Simulation summary

low-density amorphous InGaZnO4 (5.53 g/cm³), O atom (bonded to 1 In and 2 Zn; 3.07 Å from the defect) at interstitial H (charge -1; as H on metal; nearest metals Zn at 1.6 Å, Zn at 2.0 Å, Zn at 2.6 Å, Ga at 3.1 Å and Ga at 3.2 Å) by r²SCAN (remark: such values missed their lab check; a learned potential made the glass; usually not the lowest form at this charge) -> quadrupole coupling C_Q of ¹⁷O 4.89 MHz, field-gradient asymmetry η 0.36
24-formula-unit anatase TiO2 cell containing 2 In_Ti and 1 oxygen vacancy (V_O), zero-stress geometry, most favorable configuration found, SG Pmm2, directions from the ideal anatase cell, a ≤ b by DFT-LDA (remark: the same calculation in PBEsol on the r2SCAN+rVV10 structure missed its lab check) -> optical permittivity along a 6.55, optical permittivity along b 6.23, optical permittivity along c 5.96
Mg in place of one Al atom 4.3 Å below the Al/Rh-terminated RhAl(110) surface by rev-vdW-DF2 (remark: this method missed its lab check on pure metals) -> substitution energy (Mg taken from solid Mg, Al returned to solid Al) 0.77 eV
indium gallium oxide (amorphous, 1 In per 1 Ga), O atom (of a hydroxyl; neighbours In at 2.07 Å (which has 4 O), In at 2.18 Å (5 O); H at 0.981 Å; 0.98 Å from the defect) at interstitial H (charge +1; as a hydroxyl; nearest metals In at 2.6 Å, In at 2.7 Å, Ga at 2.8 Å, In at 2.8 Å and Ga at 2.9 Å), broadening width 1 eV, energies corrected to reproduce the experimental peak in ZnO by LAK with a full core hole on r2SCAN geometries (remark: such values missed their lab check; a learned potential made the glass) -> onset of the O K-edge absorption (where the cross-section reaches 0.25 Mb) 532.60 eV, centroid of the O K-edge absorption (over 528 to 548 eV) 539.41 eV, peak energy of the O K-edge absorption (the only peak) 538.8 eV
amorphous Ga-Zn oxide (Ga:Zn = 1:2), Zn atom (bonded to 4 O at 1.95 to 2.15 Å), defect-free, quenched sample 1 by r2SCAN with semicore states (remark: such values missed their lab check; a learned potential made the glass) -> quadrupole coupling C_Q of ⁶⁷Zn 24.8 MHz
amorphous SiO2 with 4.1 OH/nm², reaction O-H* + Ru(chd)(CO)3 → O-Ru(CO)3(chd·H)* (Ru(chd)(CO)3 = tricarbonyl(1,3-cyclohexadiene)ruthenium) at a full inhibitor layer of butylphosphonic acid (bound by BuPO3H2 + OH* → PC4H10O3* + H2O; 3.4 per nm²), less one molecule per cell,, 1.45 nm² periodic slab model by r2SCAN+rVV10 (remark: one patch of a glass that a learned potential made; the slab has a lower form) -> Bader charge of the reacting O atom at the transition state -1.50 e, Bader charge of the reacting H atom at the transition state 0.33 e, Bader charge of the reacting Ru atom at the transition state 0.97 e, Bader charge of the reacting C atom at the transition state -0.23 e
carbon-alloyed rutile TiO2 containing 1 C in place of Ti per 8 formula units, stress-free, space group Cm, the ideal rutile cell's axes a ≤ b, single domain at 0 K and fixed strain by r2SCAN+rVV10 with PBEsol's Born charges and ε∞ (remark: this method missed its lab check; the cell is polar, so this may be a frozen ferroelectric's response; undoped rutile TiO2 comes out much too soft) -> permittivity between fields of ±1 MV/cm (along c) 92.5, polarization induced by 1 MV/cm (along c) 8.10 μC/cm², energy density stored at 1 MV/cm (along c) 4.02 J/cm³
fcc-Cu(100) with post-deposition-annealed Ti, 7.8 atoms/nm² placed at random, mean value from 2 model surfaces, 102 Å² per periodic surface cell by r²SCAN (remark: the added atoms have clustered) -> mean Cu-Ti bond length between added atoms and the substrate 2.68 Å
amorphous Ga2O3, O atom (bonded to 3 Ga; 3.08 Å from the defect) at an O vacancy holding one H (charge +1; as H on metal; the missing O was bonded to 4 Ga; nearest metals Ga at 1.8 Å, Ga at 2.1 Å, Ga at 2.2 Å, Ga at 2.3 Å and Ga at 3.4 Å) by LAK on r2SCAN geometries (remark: such values missed their lab check; a learned potential made the glass) -> quadrupole coupling C_Q of ¹⁷O 5.40 MHz
a 4-atom Ir cluster on monolayer MoTe2, lowest form found, unreacted with the surface by HSE06+D3(BJ)//r2SCAN+rVV10 (remark: the same calculation in r2SCAN+rVV10 missed its lab check; rests on an intact structure that is metastable against reacting with the surface; the program warned about an electronic state) -> binding energy per atom against isolated adatoms (positive if bound) 1.05 eV, binding energy per atom against free atoms (positive if bound) 4.47 eV, energy to split into adsorbed clusters of 2 and 2 atoms 3.71 eV
rutile GeO2 [P42/mnm], As on Ge's site next to F on O's site, in its lowest form at each charge by r²SCAN (remark: the pair may not be bound; its two charges lie on unlike sites or axes; not checked against measurements) -> transition level above valence band (+2/0) 1.79 eV, pressure coefficient of the transition level's height above the valence band (+2/0) 25 meV/GPa, pressure coefficient of the transition level's depth below the conduction band (+2/0) 26 meV/GPa
gallium zinc oxide (amorphous, 2 Ga per 1 Zn), Ga atom (with a share of the trapped electrons; neighbours O at 1.88, 1.92 and 1.93 Å; nearest metal Zn at 2.35 Å; 3.33 Å from the defect) at interstitial H (charge -1; as a hydroxyl; nearest metals Ga at 2.4 Å, Zn at 2.4 Å, Ga at 2.7 Å, Ga at 2.9 Å and Ga at 2.9 Å) by HSE06 ΔSCF on r2SCAN geometries (remark: not checked against measurements; a learned potential made the glass; metals trap two of the electrons, and in HSE06 such forms are almost never as stable as charge +1; includes a lasting rearrangement of the glass; without the cell's charged background, about 0.2 eV higher per unit of positive charge) -> core-level Ga 2p binding-energy shift (relative to its element's mean in the defect-free film) -0.84 eV
gas-phase dissociation GeMe3I → GeMe3 + I by ωB97M-V//ωB97X-D3(BJ) (remark: not checked against measurements) -> bond dissociation energy at 0 K 3.12 eV
1,3-CHD_ads → cyclo[CH2CHCHCHCHCH]_ads + H_ads on the (0001) facet of Ru, chd: 1,3-cyclohexadiene by optB88-vdW//rev-vdW-DF2 (remark: the same calculation in rev-vdW-DF2 missed its lab check) -> activation barrier from the adsorbed reactant 0.09 eV, energy of the transition state relative to the gas-phase reactant -2.20 eV
gas-phase reaction between WO2Cl2 and N2H4 yielding the addition product WO(NH2NH)(OH)Cl2 by transition-state theory with Eckart tunneling on PBE0-D3(BJ)//ωB97X-D3(BJ) (remark: not checked against measurements; may be far slower at low pressure) -> log10 of the rate constant in cm³ molecule⁻¹ s⁻¹ (100 °C, high-pressure limit) -19.0, log10 of the rate constant in cm³ molecule⁻¹ s⁻¹ (200 °C, high-pressure limit) -18.3, log10 of the rate constant in cm³ molecule⁻¹ s⁻¹ (300 °C, high-pressure limit) -17.7, log10 of the rate constant in cm³ molecule⁻¹ s⁻¹ (400 °C, high-pressure limit) -17.3
gas-phase dissociative electron attachment e⁻ + Sn(OH)(dmap) → Sn(OH)⁻ + dmap, dmap: 1-dimethylamino-2-propoxo by B2GP-PLYP-D3(BJ)//ωB97X-D3(BJ) (remark: not checked against measurements) -> thermochemical threshold energy at 0 K 3.59 eV
an extra Sr atom in amorphous SiO2, charge +2, Fermi level at mid-gap, mean over cells' lowest sites by PBEsol on r2SCAN geometries (remark: not checked against measurements; a learned potential made the glass) -> solution energy (against bulk Sr) -2.29 eV, solution energy (against a free Sr atom) -4.10 eV
free pair of neutral manganese and lead atoms, lowest unrestricted SCF solution located by scalar-relativistic r2SCAN -> expectation value of S² (0.8 Å apart) 0.79, expectation value of S² (0.9 Å apart) 0.76, expectation value of S² (1 Å apart) 3.76, expectation value of S² (1.1 Å apart) 8.76, expectation value of S² (1.2 Å apart) 2.04, expectation value of S² (1.3 Å apart) 1.82
cubic Y2O3 [Ia-3], Si on Y's site, charge +1, C2 symmetry by RPBE at r2SCAN's lattice -> mean distance from Si to 4 O neighbours (for the defect's Si) 1.702 Å
fluorinated monoclinic ZrO2(001), with 7.5 bridging F per nm², recoil ejection of F from the surface, kick along the outward normal to the F atom, which has 2 F-Zr bonds to the surface and is outermost, 1.07 nm² cell at 0 K, one trajectory after a recoil of 8.43 eV by r2SCAN molecular dynamics (remark: the fragment may still share charge with the slab where its flight was stopped) -> force pulling the F back (at 5.94 fs) 3.00 eV/Å, force pulling the F back (at 12.47 fs) 2.98 eV/Å, force pulling the F back (at 18.62 fs) 2.42 eV/Å, force pulling the F back (at 27.01 fs) 1.75 eV/Å, force pulling the F back (at 36.57 fs) 1.09 eV/Å, force pulling the F back (at 45.35 fs) 0.61 eV/Å
second intermediate in the aqueous oxidation of the In-Sb bond of InCl2(H2O)-SbH2 (a cluster model of InSb) by H2O2, 3 further explicit waters, etchant at 1 mol/L, multistep oxidation; at this point: with the bond whole and no new group other than water on the metal after the oxidant has split by B3LYP-D4/C-PCM -> In-Sb distance (bond to the leaving group) 3.122 Å
gallium zinc oxide (amorphous, 5 Ga per 1 Zn), Ga atom (bonded to 5 O; 3.20 Å from the defect) at interstitial H (charge -1; as H on metal; nearest metals Ga at 1.5 Å, Ga at 1.8 Å, Ga at 3.0 Å, Ga at 3.1 Å and Ga at 3.2 Å) by LAK on r2SCAN geometries (remark: such values missed their lab check; a learned potential made the glass; usually not the lowest form at this charge) -> quadrupole coupling C_Q of ⁷¹Ga 16.5 MHz
an isolated pair of neutral Zr and Tl atoms, lowest electronic state found, spin-unrestricted by scalar-relativistic r2SCAN -> net number of unpaired spins (1.4 Å apart) 5, net number of unpaired spins (1.5 Å apart) 5, net number of unpaired spins (1.6 Å apart) 3, net number of unpaired spins (1.8 Å apart) 3, net number of unpaired spins (2 Å apart) 3, net number of unpaired spins (2.2 Å apart) 5
vacuum-separated Hf0.5Zr0.5O2 (011) slab containing 6 cation planes and constructed from the non-centrosymmetric orthorhombic structure (space group Pca2_1), P along c, Hf and Zr ordered on alternate planes, 1×2 in-plane supercell, transfer of 1 O²⁻ per 75 Å² from the negative side to the positive side by LDA on r2SCAN+rVV10 geometries (remark: not checked against measurements) -> surface energy (mean of both faces) 1.7 J/m², energy relative to the bulk monoclinic (P21/c) phase 722.9 meV per cation, energy of the crystal that it was cut from relative to the bulk monoclinic (P21/c) phase 43.3 meV per cation, energy change from the bare film (per pair of charges put on the faces, negative if favorable) -2.417 eV, vacuum level at the polarization's positive face minus that at its negative face 0.26 eV